DFT results

PBE0-D3(BJ) gives the gas-phase reaction Cu(OAc) → Cu + OAc a minimum Cu-O distance to the leaving ligand in the reactant of 2.041 angstrom, a longest Cu-O bond length to the leaving ligand in the reactant of 2.044 angstrom, a Wiberg-Mayer bond order to the leaving group (total) of 0.54, an atoms-in-molecules (AIM) charge on the leaving ligand in the reactant of -0.68 e and an electronic dissociation energy to unrelaxed fragments of 333 kJ/mol.